Simulation summary

When an In atom (neighbours O at 2.02, 2.04, 2.05 and 2.08 Å; nearest metal Zn at 3.01 Å; 3.99 Å from the defect) at an O vacancy (charge +1; the missing O was bonded to 1 In, 2 Ga and 1 Zn; nearest metals In at 1.8 Å, Ga at 2.1 Å, Zn at 2.1 Å, Ga at 2.2 Å and In at 3.8 Å) in amorphous mixed oxide of indium, gallium and zinc in the atomic proportions 3:1:2 is calculated with DFT (r2SCAN) (remark: not checked against measurements; a learned potential made the glass; it may ionize in a larger cell; this method's Ga and In couplings were 30 to 70% too small in two measured radicals; the isotropic part lacks core polarization; this form is never the stable one in HSE06), the isotropic ¹¹⁵In hyperfine coupling is 116 MHz, the principal ¹¹⁵In hyperfine value (smallest in size) is 114 MHz, the principal ¹¹⁵In hyperfine value (middle in size) is 115 MHz and the principal ¹¹⁵In hyperfine value (largest in size) is 120 MHz. When the gas-phase reaction MnCp(CO)2(SMe2) → MnCp(CO)2 + Me2S is calculated with a collision-limit estimate on CCSD(T)//PBE0-D3(BJ) (remark: not checked against measurements; a ground state's spin is unsure), the log10 of an upper bound on the high-pressure rate constant in s⁻¹ (200 °C) is 1.9, the log10 of an upper bound on the high-pressure rate constant in s⁻¹ (300 °C) is 5.1 and the log10 of an upper bound on the high-pressure rate constant in s⁻¹ (400 °C) is 7.3. We ran r2SCAN-D4//ωB97X-D3(BJ) on the gas-phase dissociative electron attachment e⁻ + CF2BrI → CF2I⁻ + Br (remark: not checked against measurements) and found that its thermochemical threshold energy at 0 K is 0.28 eV. When a short-circuited CoSi2(001)/Hf0.5Zr0.5O2(100)/CoSi2(001) heterostructure with Si-terminated CoSi2 and with Hf0.5Zr0.5O2 in the tetragonal P42/nmc phase (8 cation planes thick, ordered alloy, clamped to the polar phase's lattice, pseudocubic indices, fourfold axis in the plane along the polar phase's long axis, fluorite-type CoSi2 strained to fit the film, abrupt single-domain model) is calculated with RPBE on r2SCAN+rVV10 geometries (remark: not checked against measurements; the electrode is strained by up to 5.1%; the film didn't stay uniform, so its phase and any polarization are only the starting ones), the energy relative to the same capacitor with a polar film is 35 meV per formula unit.